DFT results

At the ωB97X-D3(BJ) level, gaseous FeH(CO)⁻ (triplet, anion of: carbonylhydridoiron) shows a Fe-H distance of 1.661 Å, a Fe-C distance of 1.737 Å and a C-Fe-H angle of 180 degrees.